Simulation summary

Task: estimate the r2SCAN+rVV10 result for HfSbSe4 [C2/m].
Answer: quadrupole coupling size (Sb) 58.5 MHz and highest NQR line (Sb) 17.4 MHz

Task: estimate the DFT (r2SCAN) result for Pd2Ag5Ga [Pbam].
Answer: quadrupole coupling size (Ga) 32.7 MHz and highest NQR line (Ga) 17.1 MHz